At the r2SCAN level, Ag_i in inverse spinel Zn2SnO4 (space group P4122) (remark: the spin is unsure; a lower state may be missing) shows a unpaired electrons (charge +2) of 1, a unpaired electrons (charge +1) of 0.0 and a local moment on the Ag atom (charge +2, in its PAW sphere) of 0.36 μB.
According to ωB97X-D3(BJ), the reactant complex of the gas-phase protolysis WO(OH)3Cl + H2O → WO(OH)4 + HCl (singlet) has a W-Cl distance (bond that the reaction breaks) of 2.41 Å, a W-Cl Mayer bond order (bond that the reaction breaks) of 0.89, a H-O distance (bond that the reaction breaks) of 0.97 Å, a H-O Mayer bond order (bond that the reaction breaks) of 0.96, a W-O distance (bond that the reaction forms) of 2.46 Å and a W-O Mayer bond order (bond that the reaction forms) of 0.25.
According to binary-encounter-Bethe (BEB) theory on G0W0 levels//ωB97X-D3(BJ), gaseous Ir(C2H4)(CO) (name: carbonyl(ethylene)iridium) (remark: not checked against measurements) has an electron-impact ionization rate coefficient (Maxwellian electrons, kT = 2 eV) of 1.1e-15 m³/s, an electron-impact ionization rate coefficient (Maxwellian electrons, kT = 3 eV) of 6.2e-15 m³/s, an electron-impact ionization rate coefficient (Maxwellian electrons, kT = 5 eV) of 3.1e-14 m³/s and an electron-impact ionization rate coefficient (Maxwellian electrons, kT = 10 eV) of 1.3e-13 m³/s.
According to PBEsol ΔSCF on r²SCAN+rVV10 geometries, a Zr atom (in C9H17N2Zr; bonded to 2 N and 5 C, and to O of the surface) of the adsorbed product of the step O-H* + ZrCp(NMe2)3 → O-Zr(C5H5)(NMe2)2* + HNMe2 on OH- and H-passivated Ge(100)-2×1 (one of each per dimer, OH lining one side of the row and H the other) (coverage 0.78 per nm²) (remark: not checked against measurements; the product may have lower forms; less sure for a transition metal in a compound) has a core-level Zr 3d5/2 binding-energy shift (relative to Zr bonded to 3 N and 5 C in gaseous ZrCp(NMe2)3) of -0.29 eV.
At the r²SCAN ΔSCF on r²SCAN+rVV10 geometries level, an F atom (in a molecule with no bond to the surface; bonded to I; F-I 1.89 Å; one of 4 alike) of intact adsorbed IF5 on α-cristobalite SiO2(101) surface with 4.9 single silanol groups per nm² (coverage 0.61 per nm²) (remark: its lab check passed, but had no case like this) shows a core-level F 1s binding energy (from the vacuum level of the adsorbate-free surface, calibrated to one measured line) of 691.65 eV.
At the r2SCAN level, a single F atom inserted into amorphous Ir45Ta55 (in one cell, at the highest saddle of the easiest endless path, with nearby atoms Ta 2.04, Ta 2.09, Ta 2.26 Å away) (remark: a learned potential made the glass; no mode is imaginary here, as the unstable one also moves the host) shows a vibrational frequency of F in the fixed host (lowest of three modes) of 148 cm⁻¹, a vibrational frequency of F in the fixed host (middle of three modes) of 355 cm⁻¹ and a vibrational frequency of F in the fixed host (highest of three modes) of 474 cm⁻¹.
According to LAK on r²SCAN geometries, heavily doped BAs (F-43m) with 1.56% substitution of As by Si ([Si] = 5.7×10²⁰ cm⁻³) (periodic array of neutral dopants, at the undoped r2SCAN lattice, no spin-orbit coupling) (remark: not checked against measurements) has a band velocity relative to the undoped band's (corrected for the array's band folding, at the Fermi surface) of 0.98, a spectral weight kept by the unfolded band (at the Fermi surface) of 96 %, a share of the band on Si (at the Fermi surface) of 2.1 % and a share of the band on the replaced atom before doping (at the Fermi surface) of 0.8 %.
According to RPBE//rev-vdW-DF2, the reaction Ni(CH2CHCH2)(Cp)* → Ni(CH2CHCH)(Cp)* + H* on Si-terminated NiSi2(111) precovered with 5.2 H per nm² (1.15 nm² cell) (remark: it binds differently on the clean surface) has an energy of the transition state less that on the clean surface, both relative to the gas of 0.08 eV.
At the r²SCAN+rVV10 level, a wurtzite ZnO(0001) film sandwiched between Ta-terminated TaC(111) electrodes under short-circuit conditions (8 cation planes thick, rock-salt TaC strained to fit the film, single domain, at the interface that the polarization points toward) (remark: not checked against measurements; an interface reacted; the film reconstructed here) shows a distance from the film's outermost cations to the electrode's first plane of 3.18 Å, a buckling of the electrode's first plane of 0.00 Å, a Bader charge of the nearer half of the electrode of 11.65 e/nm², a mean Bader charge of the film's outermost O of -1.34 e and a greatest height of the film's O beyond its outermost cations of 2.00 Å.
At the PBEsol on HSE06 geometries level, Sr_Zr-Ta_Zr in monoclinic ZrO2 (space group P21/c) (charge -2, spin 1/2, about C1 symmetry, nucleus: O with 1 Ta at 2.04 Å and 2 Zr at 2.09 to 2.15 Å, 2.04 Å from the atom with the most spin) shows an isotropic ¹⁷O hyperfine coupling a of 3.29 MHz, an axial ¹⁷O hyperfine coupling b (A∥ = a + 2b) of -2.13 MHz, a quadrupole coupling eQVzz/h of ¹⁷O of -1.63 MHz and a net spin on the atom (in its Voronoi cell) of 0.030 electrons.
According to LAK on r²SCAN geometries, a Ga atom (neighbours O at 1.87, 1.94, 1.98 and 2.08 Å; H at 1.65 Å; nearest metal Ga at 2.98 Å; 1.65 Å from the defect) at an O vacancy holding one H (charge 0; as H on metal; the missing O was bonded to 3 Ga; nearest metals Ga at 1.8 Å, Ga at 1.9 Å, Ga at 2.5 Å, Ga at 3.0 Å and Zn at 3.0 Å) in amorphous Ga-Zn oxide (Ga:Zn = 5:1) (remark: not checked against measurements; a learned potential made the glass; the isotropic part lacks core polarization; this form is never the stable one in HSE06) has an isotropic ⁶⁹Ga hyperfine coupling of 425 MHz, a principal ⁶⁹Ga hyperfine value (smallest in size) of 410 MHz, a principal ⁶⁹Ga hyperfine value (middle in size) of 411 MHz and a principal ⁶⁹Ga hyperfine value (largest in size) of 455 MHz.
At the HISS level, interstitial H near the HfO2/GaAs(110) interface (6.2 Å into the GaAs from interface 2, the lower (110) face of GaAs against HfO2, bonded to 1 As + 1 Ga at charge +1, bonded to 1 Ga at charge -1, Fermi level at the VBM of GaAs, against H2 molecules) (remark: one site in one model; not checked against measurements) shows a formation energy (charge 0) of 2.11 eV and a formation energy (charge -1) of 2.68 eV.
According to ωB97M-V//ωB97X-D3(BJ), the gas-phase dissociative ionization e⁻ + Y(allyl)3 → Y(allyl)2⁺ + allyl + 2 e⁻ (remark: not checked against measurements) has a thermochemical threshold energy at 0 K of 8.21 eV.
According to DD-PBE0 + transition-state theory with r²SCAN prefactors, interstitial H in non-crystalline In-Ga oxide of metal ratio In:Ga = 1:2 (180-atom sample no. 4) (remark: a learned potential made the glass; the activation energy is too high, to judge by measurements) has a log10 of the defect's diffusivity in cm²/s (charge +1, at 100 °C) of -22.0, a log10 of the defect's diffusivity in cm²/s (charge +1, at 200 °C) of -17.6, a log10 of the defect's diffusivity in cm²/s (charge +1, at 300 °C) of -14.8 and a log10 of the defect's diffusivity in cm²/s (charge +1, at 400 °C) of -12.8.
At the TASK on r²SCAN geometries level, AlSb (F-43m) at 6.25% Zn occupancy of the Al site (1.1×10²¹ Zn atoms per cm³) (periodic array of neutral dopants, at the undoped r2SCAN+rVV10 lattice, no spin-orbit coupling) (remark: the same calculation in HSE06 missed its lab check) shows an optical effective mass of the holes of 0.430 m_e and a unscreened plasma energy of 1.85 eV.
According to r²SCAN+rVV10//rev-vdW-DF2, the reaction TiCpCl3* + Si* → TiCpCl2* + SiCl* on Si-terminated TiSi(210) (axes b < c < a) (remark: the same calculation in rev-vdW-DF2 missed its lab check; the saddle is only one stage's, and another may be higher; DFT didn't follow the whole path) has an activation barrier from the separately adsorbed reactants of 0.65 eV.
At the HISS + one-dimensional multiphonon theory with HSE06 coupling level, N_O in ordered Hf0.5Zr0.5O2 (space group Pc) (on the O site with 1 Hf + 2 Zr neighbours at a mean 2.11 Å, net spin 0 μB at charge +3 and 1 μB at charge +2, in a metastable form at charge +2) (remark: it has rearranged away from the named sites; a lower electronic state was found; the carrier changes its orbital on the way; one vibration describes it poorly; the host also self-traps holes; such values missed their lab check badly, and real capture can be far faster) shows a direct multiphonon capture cross-section at 300 K (hole capture at charge +2) of 3.2e-19 cm².
According to RPBE on rescaled r²SCAN geometries, a freestanding nanowire (growth direction [100], diameter 0.47 nm) of tetragonal Al3Hf (space group I4/mmm) (D022 structure, 4 atoms per repeat, as Al3Hf) (remark: functionals differ widely on its moments; another spin state competes) has a largest atomic magnetic moment of 0.00 μB.
At the RPBE//rev-vdW-DF2 level, the reaction Cu(dmap)2* → Cu(CH3N(CH3)CH2CH(CH2)O)(dmap)* + H* on Al-terminated θ-CuAl2(001) precovered with 15.9 Al per nm² (1.83 nm² cell, dmap: 1-dimethylamino-2-propoxide) (remark: the surface itself rearranges; the clean surface was searched harder than the layer; only an estimate, as no saddle converged; it binds differently on the clean surface) shows an energy of the transition state less that on the clean surface, both relative to the gas of 0.79 eV.
At the RPBE ΔSCF on r²SCAN+rVV10 geometries level, an O atom (bonded to H and C, and to 2 Ta of the surface) of intact adsorbed iPrOH on bare Ta(110) (coverage 0.81 per nm²) (remark: not checked against measurements; at best metastable, as a reacted form is lower) shows a core-level O 1s binding-energy shift (relative to O bonded to H and C in gaseous iPrOH, after adding the adsorbate-free surface's work function) of -0.16 eV.
At the harmonic transition-state theory on rev-vdW-DF2 level, the reaction SiH3N(CH3)2* → N(CH3)2* + SiH3* on Si-terminated tetragonal WSi2(112) precovered with 9.6 CO per nm² (1.24 nm² cell) (remark: this method missed its lab check on clean surfaces' barriers; the surface itself rearranges; the layer rearranges into a lower form than its reference; an adsorbed state may be short-lived; the layer has a lower arrangement that the search missed; counts from the reactant's rearranged layer; the top may be too high, as its layer is in a higher form than the reactant's; the search may have missed a lower arrangement of the layer; may include a further rebuilding of the surface; the layer is metastable; may be too fast, as any rise to the separated fragments isn't counted) shows a log10 of the forward rate constant in s⁻¹ (200 °C) of -2.5, a log10 of the forward rate constant in s⁻¹ (300 °C) of -0.1 and a log10 of the forward rate constant in s⁻¹ (400 °C) of 1.6.
At the DD-r²SCAN level, Al_Si-O_i in 4H-SiC (space group P63mc) (in its lowest form at each charge) (remark: not checked against measurements) shows a lowest principal value of the elastic dipole (positive if it expands the crystal) (charge -1, Fermi level at the valence band top) of 10.4 eV, a middle principal value of the elastic dipole (positive if it expands the crystal) (charge -1, Fermi level at the valence band top) of 11.8 eV and a highest principal value of the elastic dipole (positive if it expands the crystal) (charge -1, Fermi level at the valence band top) of 38.4 eV.
According to CCSD(T)//ωB97X-D3(BJ), gas-phase negative ion production via e⁻ + C2F5CH=CH2 → CF3CFCHCH2 + F⁻ (parent molecule: 3,3,4,4,4-pentafluoro-1-butene) (remark: not checked against measurements) has a thermochemical threshold energy at 0 K of 1.12 eV.
At the transition-state theory with Eckart tunneling on ωB97M-V//ωB97X-D3(BJ) level, the vapor-phase exchange reaction [Nb(N(CH3)2)5] + BH3 → [NbH(N(CH3)2)4] + BH2N(CH3)2 (remark: not checked against measurements; in ωB97M-V at 300 °C it's limited by collisions, so only an upper bound; overstated, as the saddle lies below the reactants) shows a log10 of the reaction probability per collision (100 °C, high-pressure limit) of 0.0, a log10 of the reaction probability per collision (200 °C, high-pressure limit) of 0.0, a log10 of the reaction probability per collision (300 °C, high-pressure limit) of 0.0 and a log10 of the reaction probability per collision (400 °C, high-pressure limit) of 0.0.